Calculated properties

- CaCdOS (P63mc): r²SCAN+D4 lowest optical phonon at the zone centre (negative if imaginary) 48.76 cm⁻¹, mean electronic relative permittivity 4.595, long-wavelength refractive index (mean over directions) 2.144, birefringence (extraordinary less ordinary index) -0.045
- ZnAu (P-6m2), on the lattice of AuAl: rev-vdW-DF2 lowest optical phonon at the zone centre (negative if imaginary) 148.9 cm⁻¹
- GaCuMn (P6_3/mmc), +2.4% biaxial strain in the (11-20) plane, other dimensions held: SevenNet-l3i5 (machine-learned potential) lowest optical phonon at the zone centre (negative if imaginary) 48.95 cm⁻¹
- NbMoS3Se (P3m1), +1.5% uniaxial strain along [11-20], other dimensions held: rVV10 lowest optical phonon at the zone centre (negative if imaginary) 22.24 cm⁻¹
- Cs2SbO3F (I4mm): DFT (PBEsol) lowest optical phonon at the zone centre (negative if imaginary) 71.40 cm⁻¹, mean electronic relative permittivity 3.978, long-wavelength refractive index (mean over directions) 1.995, birefringence (extraordinary less ordinary index) -0.246
- scheelite-type MoCaO4 (I4_1/a), +1% biaxial strain in the (110) plane: MACE-MPA-0 (machine-learned potential) lowest optical phonon at the zone centre (negative if imaginary) 104.0 cm⁻¹
- η-Hf3N2 (R-3m): PET-OMat-S (machine-learned potential) lowest optical phonon at the zone centre (negative if imaginary) 87.48 cm⁻¹
- PbMgC2O6 (R-3): HISS lowest optical phonon at the zone centre (negative if imaginary) 87.44 cm⁻¹
- MoHfS3Te (P3m1), at 4 GPa: r²SCAN+D3(BJ) lowest optical phonon at the zone centre (negative if imaginary) 32.49 cm⁻¹
- CsH2N (Cm), +2% biaxial strain in the (100) plane, other dimensions held: PET-MAD-S 1.6 (machine-learned potential) (remark: doubtful: it relaxed to a cell whose proportions differ from the given one's by over 8%) lowest optical phonon at the zone centre (negative if imaginary) 43.43 cm⁻¹
- ordered BaSe0.75Te0.25 (Pmmm): PET-MAD-S 1.6 (machine-learned potential) lowest optical phonon at the zone centre (negative if imaginary) 49.49 cm⁻¹
- PdIrBaO6 (P312), -1.6% biaxial strain in the (0001) plane: MACE-MPA-0 (machine-learned potential) lowest optical phonon at the zone centre (negative if imaginary) 82.72 cm⁻¹
- ZnHg2Mg3Se6 (P3m1): r2SCAN meta-GGA lowest optical phonon at the zone centre (negative if imaginary) 17.24 cm⁻¹
- YAg5 (P4/mmm): BEEF-vdW lowest optical phonon at the zone centre (negative if imaginary) 67.28 cm⁻¹
- CsPd2H (Fd-3m): optB88-vdW lowest optical phonon at the zone centre (negative if imaginary) 63.37 cm⁻¹
- ordered Mg0.5Hg0.5S (C2/m): SG4 lowest optical phonon at the zone centre (negative if imaginary) 21.78 cm⁻¹, mean electronic relative permittivity 6.874, long-wavelength refractive index (mean over directions) 2.622